Simulation summary

Formula; System; Functional; Result
gaseous HfCl4(NH3)⁻; doublet, anion of: amminetetrachlorohafnium; ωB97X-D3(BJ); zero-point energy 1.156 eV
trifluoroacetylacetone (enol) adsorbed on bare Ir(111); associative (non-dissociative) adsorption at 0.98 nm⁻²; r2SCAN+rVV10; "deformation energy of the surface 0.19 eV; deformation energy of the adsorbate 2.68 eV; interaction energy of the deformed adsorbate and surface -4.80 eV; nonlocal dispersion term of the adsorption energy -0.80 eV"